{"formula": "gallium arsenide", "case": "complex of a gallium vacancy and a selenium atom occupying an arsenic lattice site, charge -1, spin 1/2, about Cs symmetry, nucleus: Ga with 4 As at 2.46 to 2.50 Å, 2.47 Å from the atom with the most spin, mean of 2 alike", "xc": "r2SCAN on HSE06 geometries", "remark": "probably depends on the cell's size", "net spin on the atom (in its Voronoi cell) [electrons]": 0.030}
{"formula": "monoclinic zirconia", "sg": "P2_1/c", "case": "O vacancy, 1E20/cm3 uncharged defects at 4-coordinated O sites, 300 K, relaxation-time approx.", "xc": "r2SCAN + T-matrix and Boltzmann transport", "remark": "this method missed its lab check; the host's anharmonic force constants fit less well than usual; a lower structure may have been missed; this charge state may not be the stable one", "phonon frequency (below which 50% of the heat is carried) [THz]": 2.9, "phonon mean free path (below which 50% of the heat is carried) [nm]": 26}
{"formula": "SiH3CH3(a) → SiH2CH3(a) + H(a) on Si-terminated t-WSi2(112) predosed to a coverage of 12.9 O atoms/nm²", "case": "lateral cell area: 1.24 nm²", "xc": "rev-vdW-DF2", "remark": "this method missed its lab check on clean surfaces' barriers; the surface itself rearranges; may include a further rebuilding of the surface", "activation barrier from the adsorbed reactant [eV]": 1.21, "reverse activation barrier from the separately adsorbed products [eV]": 1.35, "energy of the transition state relative to the gas-phase reactant [eV]": 0.63}
{"formula": "Mg at the Σ9 (221)[1-10] symmetric tilt grain boundary in fcc Ir", "case": "substituting on the most compressed Ir site, one solute atom per 0.89 nm²", "xc": "DFT (r2SCAN)", "remark": "this method missed its lab check", "segregation energy from a substitutional site in bulk Ir (negative if bound) [eV]": 0.08}
{"formula": "H interstitial near the interface of fully strained Al0.5Ga0.5N on GaN(0001)", "case": "6.3 Å into the Al0.5Ga0.5N from interface 1, the Ga face, (0001), of GaN against Al0.5Ga0.5N, bonded to 1 Ga + 1 N at charge +1, bonded to 1 Al + 2 Ga at charge -1, Fermi level at the VBM of GaN, against H2 molecules", "xc": "DFT (r2SCAN)", "remark": "one site in one model; its depth differs with its charge; not checked against measurements", "formation energy (charge +1) [eV]": -0.19, "formation energy (charge -1) [eV]": 4.37}
{"formula": "MoP", "sg": "P-6m2", "case": "free-standing 1.13 nm thick (11-20) film, 7 atomic layers, with 5.6 H atoms/nm² adsorbed in an ordered layer on the top face, 300 K, current along [1-100]", "xc": "PBEsol on rescaled r2SCAN geometries", "remark": "not checked against measurements; functionals differ widely on its moments", "ballistic conductance per width [G₀/nm]": 3.75, "ballistic conductance per cross-sectional area [×10¹⁵ S/m²]": 0.258, "ratio to the bulk's ballistic conductance per area": 0.416, "ratio to the bulk's conductivity (at the same constant relaxation time)": 0.106, "share of the ballistic conductance in the majority spin channel [%]": 57}
{"formula": "metal-insulator-metal stack (amorphous Al2O3, TiN(001) electrodes, O excess of 5.2 atoms/nm²)", "case": "Al atom (bonded to 4 O at 1.70 to 1.79 Å; bonded to the added O; 2.8 Å into the amorphous Al2O3 from the electrode's outer plane) at interstitial O (1.7 Å into the amorphous Al2O3 from the electrode's outer plane) in a stack", "xc": "LAK ΔSCF on r2SCAN geometries", "remark": "atoms' shifts narrowly missed their lab check; one small model of the interface; the stack has a lower, rebuilt form; includes a wider rearrangement of the stack; atoms move off their sites; the frozen core made Al's shifts 12% off in test molecules", "core-level Al 2p binding-energy shift (relative to the same atom without the defect) [eV]": -0.87}
{"formula": "Si3Ge (P-4m2) with O on 6.25% of the Ge sites (7.5×10²⁰ cm⁻³)", "case": "ordered alloy, periodic array of neutral dopants, at the undoped r2SCAN lattice, site symmetry mm2, no spin-orbit coupling", "xc": "HSE06 on r2SCAN geometries", "remark": "not checked against measurements", "shift of the valence band edge on doping (aligned at the host's cores) [eV]": -0.178, "spectral weight kept by the valence band edge [%]": 76, "share of the valence band edge on O [%]": 1.6, "shift of the conduction band edge on doping (aligned at the host's cores) [eV]": 0.213, "spectral weight kept by the conduction band edge [%]": 83, "share of the conduction band edge on O [%]": 3.6}
{"formula": "non-crystalline Ga-Zn oxide of metal composition Ga:Zn = 5:1", "case": "O atom (bonded to 3 Ga at 1.82 to 1.93 Å), pristine structure from quench run 7", "xc": "HSE06 on r2SCAN geometries", "remark": "such values missed their lab check; a learned potential made the glass", "quadrupole coupling C_Q of ¹⁷O [MHz]": 6.55}
{"formula": "bare (010) surface of NiSi (space group Pnma, b < a and b < c)", "case": "C atom (bonded to H and 2 C, and to Ni of the surface) of intact adsorbed Ru(EtCp)2, 0.44 nm⁻² coverage", "xc": "r2SCAN+rVV10", "remark": "the thin slab distorts; the surface is metastable, as it has a lower form; partly dissociated, with a bond stretched by over 18%", "bond length C-H [Å]": 1.08, "shortest bond length C-C [Å]": 1.40, "longest bond length C-C [Å]": 1.43, "bond length C-Ni (to the surface) [Å]": 2.38, "height above the adsorbate-free surface's top heavy atom [Å]": 2.4}
{"formula": "(CH3)3CNH2(ads) → (CH3)3CNH(ads) + H(ads) on Mo(110) at a CH2CHCH2 precoverage of 2.7 nm⁻²", "case": "lateral cell area: 1.12 nm²", "xc": "RPBE//rev-vdW-DF2", "remark": "the barrier may be too high, as the path starts above the reactants' lowest state; the reactant is unbound in this method, so this means little", "activation barrier from the adsorbed reactant [eV]": 0.96}
{"formula": "amorphous Ga2O3", "case": "Ga atom (bonded to 5 O; 3.71 Å from the defect) at an O vacancy holding one H (charge +1; as H on metal; the missing O was bonded to 3 Ga; nearest metals Ga at 1.7 Å, Ga at 1.9 Å, Ga at 2.8 Å, Ga at 2.9 Å and Ga at 3.2 Å)", "xc": "DFT (r2SCAN)", "remark": "not checked against measurements; a learned potential made the glass; without the cell's charged background, about 0.2 eV higher per unit of positive charge; with the core hole its sign may differ", "initial-state Ga 1s binding-energy shift (relative to its element's mean in the defect-free film) [eV]": 0.29, "initial-state Ga 1s binding-energy shift (relative to the same atom without the defect) [eV]": 0.10}